Crystal; Case; Theory; Remark; Most stable charge state [e]
extra Ti atom in organosilicate glass (SiCOH) with one methyl group to each Si; Fermi energy at midgap; HSE06 on r²SCAN geometries; "not checked against measurements; the glass is a bond-switching model; a higher charge may be more stable; no lower charge was tried"; 1
one excess Sr atom in hydrogenated a-Si with 10% H; Fermi energy at midgap; r2SCAN meta-GGA; "not checked against measurements; a learned potential made the glass; no lower charge was tried"; 0.00